Computed values

Compound; Symmetry; Method; Average volume per atom [Å³ per atom]
hexagonal GaO; P-6m2; rev-vdW-DF2; 13
Ta11Se2S3; C2/m; r2SCAN+rVV10; 18
hexagonal TlZr5C4Sb; P-6m2; r2SCAN meta-GGA; 17
monoclinic AlGaCu2O4; P2/c; HSE06 hybrid DFT; 10